Computed values

crystal & symmetry & functional & formation energy from the elements [eV per atom] \\
\hline
K2HgThI6 & R3 & r2SCAN+rVV10 & -1.31 \\